When tricarbonyl(trimethylenemethane)ruthenium adsorbed on clean TiC(100) (1.21 nm² cell) is calculated with r2SCAN+rVV10 (remark: a lower, reacted state exists), the shortest distance from the molecule's C to the surface's C is 1.40 Å, the shortest distance from the molecule's O to the surface's Ti is 2.09 Å, the shortest distance from the molecule's C to the surface's Ti is 2.32 Å, the elongation of the molecule's most stretched C-O bond on adsorption is 13 % and the net Bader charge of the adsorbed molecule is -1.04 e.